Computed values

1. Rb2TiCl4Br2 (I4/mmm), (100) surface, 10.7 Å film: r²SCAN+D3(BJ) ionisation energy 7.00 eV
2. Sn3Ge4 (R-3m, no. 166), point defect Ga(Ge) (site 2 of 4), 1-in-24 replacement: DFT (r2SCAN) lattice constant a 4.287 Å, lattice constant c 73.77 Å, ⟨d⟩ from the doped site to its 4 NNs 2.614 Å, per-atom volume change ΔV/V_0 -0.057 %
3. NbTiCAs (P-3m1, no. 164), neutral point defect C(Ti), relative to the pure elements, supercell of 32 atoms: BEEF-vdW (remark: doubtful: it includes the strain energy of another functional's geometry) energy of formation 6.73 eV
4. Zn4Mg6Sr (P-6m2, no. 187), neutral point defect V(Zn) (8-fold site), relative to the pure elements, supercell of 33 atoms: PET-OMat-S (machine-learned potential) energy of formation 0.85 eV
5. In5Ag (Cmmm, no. 65): r²SCAN+D3(BJ) formation energy 0.03 eV/atom
6. Cu2SiSe4(101) surface (I-42m, no. 121), 14.2 Å thin film: hybrid DFT (HSE06) (remark: doubtful: it includes the strain energy of another functional's geometry) surface energy 0.19 J/m^2
7. Ag2Pd5 (C2/c, no. 15): EAM (force field) lowest optical phonon frequency at Γ (imaginary shown as negative) 73.30 1/cm
8. K2PbSn2Se4 (C2/m), (010) surface, 8.3 Å film: DFT-PBEsol calculated E_g (direct) 1.294 eV
9. UReB4 (Cmmm), Hf substituting for U, 1 in 4: LDA+SOC (remark: doubtful: it includes the strain energy of another functional's geometry) substitution energy E_sub 0.01 eV
10. Co2Pd (P-62m), (10-10) surface, 15.5 Å film: DFT (r2SCAN) density of states within about 0.2 eV of the Fermi energy 0.720 states/eV per atom, spin polarization around the Fermi energy -65.86 %, maximum spin magnetic moment on a single atom 2.198 μ_B
11. InGaP2 (Cmmm): BEEF-vdW average volume per atom 25.0 Å^3/atom
12. Al4As3Sb (Cm, no. 8), point defect Si(As) (site 3 of 4), 1-in-12 replacement: hybrid DFT (HSE06) (remark: doubtful: the cell isn't fully relaxed) calculated largest E_g near the Fermi energy 1.227 eV, calculated E_LUMO − E_HOMO 0.000 eV
13. CaO2 (C2/c), (010) surface, 3.5 Å film: DFT (r2SCAN) ionisation energy 5.47 eV
14. Ag9Al2Sn (P4/mmm), neutral Sn-on-Al antisite, 24-atom cell: DFT (r2SCAN) mean outward displacement of first-shell atoms from the defect site 0.052 Å, largest displacement of a host atom 0.083 Å
15. Ga3NiAg2La3 (P-62m, no. 189): DFT (r2SCAN) average volume per atom 22.4 Å^3/atom
16. TlRb4F5 (I4, no. 79), neutral point defect V(F) (6-fold site), relative to the pure elements, supercell of 40 atoms: WC (remark: doubtful: it includes the strain energy of another functional's geometry) energy of formation 5.73 eV
17. Ru3Co3Ge2Si4 (Amm2), neutral Co vacancy (site 2 of 3), 36-atom cell: hybrid DFT (HSE06) density of states within about 0.4 eV of the Fermi energy 0.231 states/eV per atom, spin polarization around the Fermi energy 32.16 %, total spin magnetic moment of the cell 8.154 μ_B, maximum spin magnetic moment on a single atom 1.397 μ_B
18. Rb2CoF4 (I4/mmm): MS0 net magnetization 0.14 μB per atom
19. Sn2AgSb(11-20) surface (R-3m, no. 166), 6.3 Å thin film: DFT (LDA) (remark: doubtful) density of states within about 0.2 eV of the Fermi energy 0.527 states/eV per atom
20. Zn2Hg2OF6 (Fd-3m, no. 227), neutral point defect V(F), relative to the pure elements, supercell of 44 atoms: SevenNet-l3i5 (machine-learned potential) energy of formation 3.03 eV
21. SrPdGa2 (R-3m), (10-10) surface, 9.9 Å film: DFT (r2SCAN) WF 3.21 eV
22. MnPbNa2Cl6 (R3, no. 146), point defect Se(Cl) (site 1 of 2), 1-in-24 replacement: r²SCAN+rVV10 total spin magnetic moment of the cell 19 μ_B, maximum spin magnetic moment on a single atom 4.564 μ_B
23. IrWHf2O8 (Cmm2, no. 35): MACE-MPA-0 (machine-learned potential) B_0 215 GPa
24. Zn2Rh4TiMg (P4/mmm, no. 123): r²SCAN+SOC density of states within about 0.4 eV of the Fermi energy 0.395 states/eV per atom